Sc4GeTe3 in Pm-3m, Immm order with 50% unlike pairs by DFT-PBEsol => atomic volume 23.4 Å³ per atom
NdRu2AsP in I4mm by DFT-PBEsol => computed energy band gap 0.00 eV
GeH2Cl2 in C2/m by DFT-HSE06 => average electron effective mass 0.52 m0
C24H28N2O4 in C2/c, at 1 GPa by SCC-DFTB+LJ (tight binding) => computed minimum direct energy gap 2.011 eV
ZrCo6Ge4Si2 in P-6m2, +3% biaxial strain in the (0001) plane by DFT-PBEsol => density of electronic states g(E) within roughly 0.4 eV on either side of the Fermi level 0.720 states/eV per atom, total energy per atom referenced to zero strain 23.54 meV atom⁻¹, half-trace of the in-plane stress tensor (compression negative) 9.625 GPa
Hf2S in P63/mmc by DFT-r2SCAN => density of electronic states g(E) within roughly 0.2 eV on either side of the Fermi level 0.412 states/eV per atom
Hf2NbTe6 in C2/m by MACE-MPA-0 (machine-learned potential) (remark: doubtful: it includes the strain energy of another functional's geometry) => formation energy -0.70 eV per atom
YbRuSe3 in Pnma by SevenNet-0 (machine-learned potential) (remark: doubtful: it relaxed to a cell whose proportions differ from the given one's by over 8%) => B0 80 GPa
AgAuPbO2 in C2/c by MACE-MPA-0 (machine-learned potential) (remark: without LO-TO splitting) => highest-frequency Γ mode without LO–TO splitting 467 cm⁻¹
ordered Ga0.75Al0.25As0.25Sb0.75 in R3m by DFT-HSE06 (remark: doubtful: it includes the strain energy of another functional's geometry) => formation energy -0.29 eV per atom
Fe2Co2Sn in R-3m by DFT-PBEsol => net magnetization 1.57 Bohr magnetons per atom
ordered Sr0.5Ba0.5NbO3 in P4/mmm by SevenNet-l3i5 (machine-learned potential) => formation energy -2.76 eV per atom